{"compound": "NbTaLa₂O₈", "space_group": "Cm, monoclinic", "method": "MACE-MPA-0+D3(BJ) (machine-learned potential)", "formation enthalpy [eV/atom]": -3.37}
{"compound": "Rb3AuI2", "space_group": "I4/mmm", "system": "neutral Rb vacancy (next to 1 Au and 5 I), 30-atom cell", "method": "DFT (r2SCAN)", "average outward relaxation of the first-neighbor shell around the defect [Å]": 0.123, "largest atomic shift in the host crystal [Å]": 0.210}